Calculated properties

Ga2GeSb (Amm2)
functional: r²SCAN+rVV10
density: 5.69 g/cm³
energy above competing phases: 56 meV/atom
cohesive energy: 3.28 eV/atom
states at Fermi level: 0.13 per eV per atom

monoclinic Ag2ZnRuO4 (P2_1/m, #11)
functional: r²SCAN
density: 7.31 g/cm³
energy above competing phases: 24 meV/atom
cohesive energy: 4.00 eV/atom

monoclinic Li2ZnBe2O4 (Cm, #8)
functional: r²SCAN
density: 2.84 g/cm³
cohesive energy: 4.84 eV/atom

CoGaNbO6 (P42nm)
functional: r²SCAN+U
density: 5.79 g/cm³
energy above competing phases: 123 meV/atom

monoclinic BaHf5Sn3 (C2/m, #12)
functional: r²SCAN
density: 9.80 g/cm³
energy above competing phases: 93 meV/atom
cohesive energy: 5.20 eV/atom
states at Fermi level: 0.60 per eV per atom

rhombohedral Ge3S5 (R-3m, #166)
functional: r²SCAN+rVV10
density: 4.03 g/cm³
energy above competing phases: 235 meV/atom
cohesive energy: 3.58 eV/atom
states at Fermi level: 0.23 per eV per atom

monoclinic Ru2P2S (P2_1, #4)
functional: r²SCAN+rVV10
density: 6.81 g/cm³
energy above competing phases: 65 meV/atom
cohesive energy: 5.38 eV/atom
states at Fermi level: 0.13 per eV per atom

AgGaNb2S5 (P3m1)
functional: r²SCAN+rVV10
density: 5.08 g/cm³
energy above competing phases: 75 meV/atom
cohesive energy: 4.86 eV/atom
states at Fermi level: 0.39 per eV per atom

Ga2Ge3N4 (P1)
functional: r²SCAN
density: 5.92 g/cm³
energy above competing phases: 306 meV/atom
cohesive energy: 4.10 eV/atom

monoclinic Ra4AcThMo2O12 (P2/m, #10)
functional: HSE06
density: 8.74 g/cm³
energy above competing phases: 26 meV/atom

Ti2GaN (P63/mmc)
functional: r²SCAN
density: 5.78 g/cm³
energy above competing phases: -41 meV/atom
cohesive energy: 5.57 eV/atom
states at Fermi level: 0.41 per eV per atom
measured: density = 5.73 g/cm³ (hexagonal, from lattice parameters)

orthorhombic Li2MgMn2O6 (C222_1, #20)
functional: r²SCAN
density: 3.84 g/cm³
cohesive energy: 4.86 eV/atom